When Os(Hf) in baddeleyite-type hafnia (charge -3, spin 1/2, about C1 symmetry, nucleus: Hf with 7 O at 2.05 to 2.21 Å, 3.52 Å from the atom with the most spin, mean of 2 alike) is calculated with r²SCAN on HSE06 geometries (remark: hardly checked against measurements for such a metal; this charge is never the stable one; the isotropic part lacks core polarization), the ¹⁷⁷Hf isotropic hyperfine parameter a_iso is 10.0 MHz and the ¹⁷⁷Hf anisotropic hyperfine parameter b (A∥ = a + 2b) is 0.61 MHz.